r2SCAN meta-GGA run on In2GeS [Cm] finished: DOS within ~0.4 eV of EF = 0.176 states/eV per atom, energy difference ΔE with respect to the I-42d ordered configuration = 77.95 meV/atom
HSE06 hybrid DFT run on C2Ga13 [R-3m, #166] finished: DOS within ~0.4 eV of EF = 0.260 states/eV per atom
HSE06 hybrid DFT run on Y10CdAg [I4/mmm] finished: DOS within ~0.4 eV of EF = 1.224 states/eV per atom
HSEsol run on Ag2AuNi3Pd3Sn6 [R3, #146], under biaxial strain of +1% in the (10-10) plane finished: DOS within ~0.4 eV of EF = 0.264 states/eV per atom, strain energy Es = 1.821 meV/atom, average of the two in-plane principal stresses (tension taken as positive) = 1.804 GPa